Relaxed structures from a DFT study of the reaction O-H* + V(NMe2)4 → O-V(NMe2)3* + HNMe2 (first ligand exchange) on α-cristobalite SiO2(101) with 4.9 single silanols per nm²

They can include metastable forms and reference structures, such as a clean host or a free molecule. Learned potentials proposed many of the starting structures, and made any amorphous part.

A slab (C6H33N3O64Si32V, net moment 1 μB), relaxed in r2SCAN+rVV10 with the first 40 atoms held:
139
Lattice="12.8567 0 0 -2.0524 12.6918 0 0 0 27.5" pbc="T T F"
H 7.08 2.814 6
H 3.353 5.987 6
H -0.375 9.16 6
H 8.755 12.333 6
H 1.73 0.184 6.474
H 10.859 3.357 6.474
H 7.132 6.53 6.474
H 3.405 9.703 6.474
O 5.86 1.102 7.332
O 2.133 4.275 7.332
O 11.262 7.448 7.332
O 7.535 10.621 7.332
Si 6.589 2.542 7.355
Si 2.862 5.715 7.355
Si -0.866 8.888 7.355
Si 8.264 12.061 7.355
Si 2.254 0.295 7.843
O 9.267 0.518 7.773
Si 11.383 3.467 7.843
O 5.539 3.691 7.773
Si 7.656 6.64 7.843
O 1.812 6.864 7.773
Si 3.929 9.813 7.843
O 10.941 10.037 7.773
O 0 2.816 7.898
O 9.129 5.989 7.898
O 5.402 9.162 7.898
O 1.675 12.335 7.898
Si 5.232 0.017 8.345
O 2.383 1.84 8.29
Si 1.505 3.19 8.345
O 11.512 5.013 8.29
Si 10.634 6.363 8.345
O 7.785 8.186 8.29
Si 6.907 9.536 8.345
O 4.058 11.358 8.29
O 7.806 2.577 8.414
O 4.078 5.75 8.414
O 0.351 8.923 8.414
O 9.481 12.096 8.414
Si 9.107 1.721 8.849
O 10.407 2.678 8.862
Si 5.378 4.89 8.851
O 6.679 5.848 8.864
Si 1.651 8.065 8.854
O 2.953 9.02 8.864
Si 10.782 11.239 8.854
O -0.775 12.196 8.863
O 5.256 0.669 9.814
O 1.524 3.83 9.825
O 10.661 7.007 9.822
O 6.879 10.171 9.833
O 8.934 1.15 10.347
O 5.189 4.291 10.341
O 1.457 7.494 10.354
O 10.602 10.671 10.358
Si 4.576 0.426 11.249
O 9.158 5.38 11.231
O 1.744 11.695 11.227
O 0.051 2.187 11.25
Si 0.847 3.599 11.265
Si 9.969 6.781 11.255
O 5.447 8.55 11.322
Si 6.23 9.969 11.299
O 3.538 1.63 11.554
O -0.164 4.814 11.591
O 8.97 8.005 11.572
O 5.232 11.184 11.661
Si 9.387 1.392 11.882
Si 5.651 4.518 11.876
Si 1.924 7.705 11.893
Si 11.069 10.889 11.895
O 7.125 3.918 12.149
O 3.384 7.078 12.149
O 10.849 0.77 12.171
O 9.527 2.965 12.23
O 5.763 6.087 12.217
O -0.314 10.296 12.163
O 2.049 9.272 12.262
O -1.685 12.457 12.269
O 5.719 0.473 12.381
Si 12.397 1.145 12.388
O 2.004 3.61 12.398
Si 8.668 4.324 12.366
O 11.119 6.783 12.394
Si 4.93 7.459 12.409
O 7.431 9.989 12.387
Si 1.241 10.662 12.378
Si 3.326 2.732 12.721
Si -0.408 5.93 12.742
Si 8.74 9.113 12.733
O 8.309 0.661 12.825
O 4.599 3.728 12.826
O 0.854 6.935 12.836
O 10.018 10.1 12.84
Si 4.998 12.325 12.801
O 8.9 4.999 13.835
O 1.495 11.36 13.832
O -0.219 1.824 13.855
O 5.126 8.026 13.915
O 2.995 1.971 14.127
O 8.402 8.367 14.144
H 3.318 1.065 14.216
H 0.693 1.788 14.176
H 9.814 4.977 14.154
O -0.759 5.195 14.154
H 6.037 8.169 14.203
H 2.402 11.303 14.169
O 4.738 11.698 14.248
H -0.378 4.324 14.306
H 8.733 7.469 14.261
H 8.6 11.651 14.734
H 6.492 2.908 14.819
H 8.127 2.276 15.072
H 7.244 10.594 15.14
C 7.908 11.366 15.54
C 7.184 2.507 15.57
H 10.742 1.238 15.882
H 4.741 9.597 15.948
V 5.308 12.352 15.909
N 7.145 12.51 15.996
H 4.642 2.014 16.11
N 6.635 1.321 16.205
H 7.37 3.3 16.307
H 8.498 10.916 16.349
C 10.021 0.835 16.607
C 5.35 1.578 16.825
H 9.407 1.654 16.979
C 4.708 9.812 17.019
H 4.926 0.653 17.218
N 4.676 11.243 17.256
H 3.803 9.335 17.418
H 10.598 0.428 17.45
H 5.573 9.333 17.501
H 5.456 2.292 17.654
C 4.625 11.573 18.662
H 4.643 12.655 18.802
H 3.708 11.182 19.123
H 5.476 11.143 19.21

A slab (C6H33N3O64Si32V, net moment 1 μB), relaxed in r2SCAN+rVV10 with the first 40 atoms held:
139
Lattice="12.8567 0 0 -2.0524 12.6918 0 0 0 27.5" pbc="T T F"
H 7.08 2.814 6
H 3.353 5.987 6
H -0.375 9.16 6
H 8.755 12.333 6
H 1.73 0.184 6.474
H 10.859 3.357 6.474
H 7.132 6.53 6.474
H 3.405 9.703 6.474
O 5.86 1.102 7.332
O 2.133 4.275 7.332
O 11.262 7.448 7.332
O 7.535 10.621 7.332
Si 6.589 2.542 7.355
Si 2.862 5.715 7.355
Si -0.866 8.888 7.355
Si 8.264 12.061 7.355
Si 2.254 0.294 7.843
O 9.266 0.518 7.774
Si 11.383 3.467 7.843
O 5.539 3.691 7.774
Si 7.656 6.64 7.843
O 1.812 6.864 7.774
Si 3.929 9.813 7.843
O 10.942 10.037 7.774
O 0 2.816 7.898
O 9.129 5.989 7.898
O 5.402 9.162 7.898
O 1.675 12.335 7.898
Si 5.232 0.017 8.345
O 2.383 1.84 8.29
Si 1.505 3.19 8.345
O 11.512 5.013 8.29
Si 10.634 6.363 8.345
O 7.785 8.186 8.29
Si 6.907 9.536 8.345
O 4.058 11.358 8.29
O 7.806 2.577 8.414
O 4.078 5.75 8.414
O 0.351 8.923 8.414
O 9.48 12.096 8.414
Si 10.775 11.239 8.85
Si 9.109 1.721 8.85
O 10.408 2.679 8.863
Si 5.375 4.89 8.86
O 6.68 5.845 8.864
Si 1.65 8.064 8.856
O 2.954 9.018 8.864
O -0.774 12.187 8.866
O 5.232 0.632 9.846
O 1.533 3.865 9.801
O 10.672 7.003 9.823
O 6.948 10.16 9.828
O 10.517 10.682 10.343
O 8.947 1.155 10.353
O 5.181 4.325 10.365
O 1.455 7.491 10.355
O 0.162 2.113 11.179
Si 0.886 3.565 11.238
O 9.195 5.332 11.209
O 5.491 8.483 11.236
Si 4.613 0.361 11.318
Si 9.997 6.738 11.256
Si 6.278 9.901 11.265
O 1.778 11.635 11.272
O -0.183 4.724 11.597
O 8.983 7.945 11.596
O 5.27 11.114 11.593
O 3.597 1.554 11.721
Si 9.431 1.373 11.884
Si 5.654 4.507 11.907
Si 1.917 7.675 11.898
Si 11.051 10.846 11.861
O -0.348 10.18 11.977
O 10.913 0.786 12.139
O 7.138 3.914 12.132
O 3.4 7.082 12.131
O 9.529 2.939 12.272
O 2.064 3.622 12.332
O 5.765 6.072 12.305
O 2.01 9.224 12.327
O -1.661 12.399 12.292
O 5.798 0.364 12.424
Si 12.472 1.124 12.351
Si 8.68 4.306 12.361
O 11.148 6.73 12.393
Si 4.943 7.459 12.375
O 7.431 9.912 12.401
Si 1.165 10.607 12.373
Si -0.393 5.853 12.741
O 8.385 0.581 12.819
Si 3.333 2.729 12.808
O 0.881 6.844 12.829
Si 8.756 9.056 12.751
O 10.019 10.064 12.843
Si 5.097 12.23 12.758
O 4.633 3.702 12.87
O -0.12 1.881 13.775
O 8.903 5.024 13.813
O 5.15 8.174 13.832
O 1.26 11.292 13.81
H 0.82 1.955 14.026
O 2.824 2.169 14.233
H -0.438 4.208 14.249
H 9.808 4.976 14.153
O -0.733 5.123 14.159
H 8.706 7.386 14.236
H 6.056 8.165 14.17
O 8.448 8.314 14.17
H 4.952 10.538 14.198
O 4.996 11.5 14.202
H 3.166 1.43 14.817
H 3.114 9.664 14.971
H 10.316 11.762 15.046
H 10.859 9.409 15.336
H 3.392 12.686 15.384
H 0.63 0.304 15.633
V 0.952 11.385 15.607
H 5.234 1.665 15.922
C -1.847 12.018 15.856
C 3.013 9.437 16.032
N -0.806 11.02 15.993
H 2.913 8.348 16.125
N 3.542 0.421 16.194
C 4.989 0.619 16.154
C -1.351 9.686 16.176
H -0.55 8.952 16.256
H 3.938 9.733 16.546
N 1.848 10.105 16.578
H 10.425 12.101 16.783
H 5.454 0.369 17.117
H 10.895 9.643 17.089
H 3.082 2.231 17.167
H 1.866 0.957 17.348
C 2.937 1.151 17.297
C 1.567 9.731 17.947
H 1.411 8.647 18.033
H 3.385 0.868 18.259
H 0.67 10.238 18.303
H 2.401 9.995 18.611

A slab (C6H33N3O64Si32V, net moment 1 μB), relaxed in r2SCAN+rVV10 with the first 40 atoms held:
139
Lattice="12.8567 0 0 -2.0524 12.6918 0 0 0 27.5" pbc="T T F"
H 7.08 2.814 6
H 3.353 5.987 6
H -0.375 9.16 6
H 8.755 12.333 6
H 1.73 0.184 6.474
H 10.859 3.357 6.474
H 7.132 6.53 6.474
H 3.405 9.703 6.474
O 5.86 1.102 7.332
O 2.133 4.275 7.332
O 11.262 7.448 7.332
O 7.535 10.621 7.332
Si 6.589 2.542 7.355
Si 2.862 5.715 7.355
Si -0.866 8.888 7.355
Si 8.264 12.061 7.355
Si 2.254 0.295 7.843
O 9.267 0.518 7.773
Si 11.383 3.467 7.843
O 5.539 3.691 7.773
Si 7.656 6.64 7.843
O 1.812 6.864 7.773
Si 3.929 9.813 7.843
O 10.941 10.037 7.773
O 0 2.816 7.898
O 9.129 5.989 7.898
O 5.402 9.162 7.898
O 1.675 12.335 7.898
Si 5.232 0.017 8.345
O 2.383 1.84 8.29
Si 1.505 3.19 8.345
O 11.512 5.013 8.29
Si 10.634 6.363 8.345
O 7.785 8.186 8.29
Si 6.907 9.536 8.345
O 4.058 11.358 8.29
O 7.806 2.577 8.414
O 4.078 5.75 8.414
O 0.351 8.923 8.414
O 9.481 12.096 8.414
Si 9.107 1.721 8.848
O 10.407 2.678 8.862
Si 5.378 4.891 8.852
O 6.679 5.848 8.863
Si 1.649 8.064 8.852
O 2.952 9.018 8.865
Si 10.781 11.238 8.854
O -0.775 12.196 8.863
O 5.247 0.667 9.818
O 1.529 3.829 9.826
O 10.647 7.011 9.822
O 6.906 10.163 9.832
O 8.932 1.147 10.346
O 5.196 4.304 10.347
O 1.44 7.48 10.344
O 10.603 10.67 10.357
O 0.042 2.195 11.246
O 9.155 5.391 11.246
O 1.733 11.703 11.236
Si 4.573 0.429 11.258
Si 0.847 3.601 11.264
Si 9.967 6.793 11.263
O 5.449 8.561 11.326
Si 6.24 9.974 11.29
O 3.549 1.638 11.583
O -0.161 4.82 11.585
O 8.971 8.017 11.599
O 5.245 11.207 11.593
Si 9.388 1.394 11.878
Si 5.655 4.538 11.883
Si 1.921 7.695 11.876
Si 11.068 10.897 11.894
O 3.382 7.061 12.108
O 10.848 0.773 12.172
O 9.52 2.966 12.224
O 7.124 3.929 12.163
O 5.769 6.107 12.228
O 2.049 9.264 12.229
O -0.32 10.291 12.167
O -1.677 12.468 12.254
O 5.723 0.461 12.388
Si 12.399 1.149 12.385
O 1.997 3.607 12.405
Si 8.668 4.329 12.376
O 11.127 6.792 12.392
Si 4.915 7.469 12.403
O 7.42 10.002 12.4
Si 1.237 10.65 12.371
Si 3.332 2.753 12.739
Si -0.405 5.932 12.739
O 8.313 0.652 12.823
O 4.595 3.758 12.829
O 0.86 6.934 12.838
Si 8.737 9.134 12.754
O 10.008 10.132 12.846
Si 5.006 12.306 12.768
O 8.907 4.988 13.849
O 1.508 11.309 13.84
O -0.217 1.824 13.853
O 5.037 8.043 13.913
O -0.756 5.193 14.149
H 2.43 11.268 14.133
H 0.694 1.784 14.177
O 3.011 2.026 14.164
H 9.824 4.979 14.159
H 5.9 8.35 14.211
O 8.42 8.414 14.178
O 4.775 11.604 14.178
H 3.437 1.177 14.329
H -0.384 4.315 14.293
H 8.703 7.501 14.29
H 7.54 12.268 14.671
H 7.58 1.664 15.008
H 6.137 2.58 15.447
H 8.663 11.283 15.612
C 7.893 12.064 15.683
C 6.947 1.957 15.851
V 5.038 11.836 16.003
H 10.428 0.281 16.069
H 2.188 9.812 16.346
H 4.206 8.441 16.432
N 6.422 0.791 16.541
H 7.552 2.584 16.522
N 6.802 11.623 16.532
H 2.286 11.536 16.742
N 4.114 10.505 16.867
H 5.725 9.169 16.981
C 2.671 10.548 17.002
C 4.644 9.177 17.117
H 4.83 1.755 17.523
C 5.712 1.14 17.75
H 7.988 10.554 17.902
C 7.233 11.352 17.886
H 2.365 10.323 18.033
H 4.419 8.86 18.145
H 5.381 0.244 18.274
H 6.347 1.721 18.433
H 7.685 12.24 18.351
H 6.388 11.038 18.501
